Computed values

Formula & System & Theory & Remark & Initial-state Ga 1s binding energy relative to the average for gallium in the defect-free film [eV] & Ga 1s binding energy shift in the initial-state approximation, relative to the same atom without the defect [eV] \\
\hline
In-Ga-Zn oxide (amorphous, 2:1:1 metal atomic ratio) & Ga atom (with a share of the trapped electrons; neighbours O at 1.86, 1.93 and 1.97 Å; nearest metal In at 2.76 Å; 3.13 Å from the defect) at interstitial H (charge -1; as a hydroxyl; nearest metals Zn at 2.5 Å, Ga at 2.8 Å, In at 2.8 Å, In at 3.0 Å and In at 3.0 Å) & r2SCAN & not checked against measurements; a learned potential made the glass; it may ionize in a larger cell; metals trap two of the electrons, and in HSE06 such forms are almost never as stable as charge +1; without the cell's charged background, about 0.2 eV higher per unit of positive charge; with the core hole its sign may differ & 0.19 & -0.04 \\
underdense amorphous InGaZnO4 of density 5.24 g/cm³ & Ga atom (bonded to 5 O; to 4 O without the defect; 2.52 Å from the defect) at interstitial H (charge -1; as a hydroxyl; nearest metals Ga at 2.5 Å, Ga at 2.7 Å, In at 2.7 Å, Ga at 3.3 Å and Zn at 3.3 Å) & r2SCAN & not checked against measurements; a learned potential made the glass; metals trap two of the electrons, and in HSE06 such forms are almost never as stable as charge +1; includes a lasting rearrangement of the glass; without the cell's charged background, about 0.2 eV higher per unit of positive charge; with the core hole its sign may differ & -0.03 & -0.47 \\
In-Ga-Zn oxide (amorphous, 1:3:2 metal atomic ratio) & Ga atom (bonded to 5 O; 3.40 Å from the defect) at an O vacancy (charge +2; the missing O was bonded to 2 In and 1 Zn; nearest metals In at 2.2 Å, In at 2.5 Å, Zn at 2.7 Å, Ga at 3.4 Å and Ga at 3.5 Å) & r2SCAN & not checked against measurements; a learned potential made the glass; includes a lasting rearrangement of the glass; without the cell's charged background, about 0.2 eV higher per unit of positive charge; with the core hole its sign may differ & 0.30 & 0.38 \\
amorphous Ga2O3 & Ga atom (neighbours O at 1.83, 1.86 and 1.87 Å; H at 1.55 Å; nearest metal Ga at 3.04 Å; 1.55 Å from the defect) at an O vacancy holding one H (charge -1; as H on metal; the missing O was bonded to 3 Ga; nearest metals Ga at 1.3 Å, Ga at 1.6 Å, Ga at 2.6 Å, Ga at 3.5 Å and Ga at 3.5 Å) & r2SCAN & not checked against measurements; a learned potential made the glass; metals trap two of the electrons, and in HSE06 such forms are almost never as stable as charge +1; without the cell's charged background, about 0.2 eV higher per unit of positive charge; with the core hole its sign may differ & 0.20 & 0.12 \\
amorphous In-Ga-O with In:Ga = 1:5 & Ga atom (bonded to 4 O; 3.94 Å from the defect) at interstitial H (charge -1; as H on metal; nearest metals Ga at 1.6 Å, In at 2.5 Å, Ga at 3.0 Å, Ga at 3.2 Å and Ga at 3.5 Å) & r2SCAN & not checked against measurements; a learned potential made the glass; usually not the lowest form at this charge; without the cell's charged background, about 0.2 eV higher per unit of positive charge; with the core hole its sign may differ & -0.34 & -0.02 \\
amorphous In-Ga oxide (In:Ga = 1:1) & Ga atom (with a share of the trapped electrons; neighbours O at 1.88, 1.88 and 1.94 Å; nearest metal Ga at 2.58 Å; 1.59 Å from the defect) at an O vacancy (charge 0; the missing O was bonded to 1 In and 2 Ga; nearest metals Ga at 1.5 Å, Ga at 1.6 Å, In at 2.3 Å, In at 3.5 Å and Ga at 3.6 Å) & r2SCAN & not checked against measurements; a learned potential made the glass; includes a lasting rearrangement of the glass; with the core hole its sign may differ & 0.20 & 0.18 \\
amorphous Ga-Zn-O with Ga:Zn = 5:1 & Ga atom (bonded to 5 O; 3.89 Å from the defect) at an O vacancy holding one H (charge -1; as H on metal; the missing O was bonded to 2 Ga and 2 Zn; nearest metals Ga at 1.4 Å, Ga at 1.7 Å, Ga at 2.1 Å, Ga at 3.0 Å and Ga at 3.6 Å) & r2SCAN & not checked against measurements; a learned potential made the glass; metals trap two of the electrons, and in HSE06 such forms are almost never as stable as charge +1; without the cell's charged background, about 0.2 eV higher per unit of positive charge; with the core hole its sign may differ & -0.01 & 0.24 \\
amorphous Ga-Zn-O with Ga:Zn = 2:1 & Ga atom (bonded to 4 O; 3.97 Å from the defect) at an O vacancy holding two H (charge 0; as two H on metals; the missing O was bonded to 3 Ga; nearest metals Ga at 1.9 Å, Ga at 2.0 Å, Ga at 2.4 Å, Ga at 3.3 Å and Ga at 3.4 Å) & r2SCAN & not checked against measurements; a learned potential made the glass; with the core hole its sign may differ & 0.23 & -0.07 \\